Task: estimate the r²SCAN on HSE06 geometries result for selenium at the nitrogen position in 2H-aluminum nitride (charge 0, spin 1/2, about Cs symmetry, nucleus: Al with 4 N at 1.88 to 1.92 Å, 3.27 Å from the atom with the most spin) (remark: the isotropic part lacks core polarization).
Answer: isotropic hyperfine parameter a for ²⁷Al 47.7 MHz and ²⁷Al anisotropic hyperfine constant b (A∥ = a + 2b) 1.37 MHz